Simulation summary

ferroelectric orthorhombic HfO$_{2}$, Hf-site Si adjacent to Hf-site Ti by PBE0 (remark: the host may rearrange around Si_Hf–Ti_Hf(+2)) -> pairing energy (> 0 is attractive) for (Si$_{\mathrm{Hf}}$-Ti$_{\mathrm{Hf}}$)[2+] from Si$_{\mathrm{Hf}}$[+] + Ti$_{\mathrm{Hf}}$[+] 0.48 eV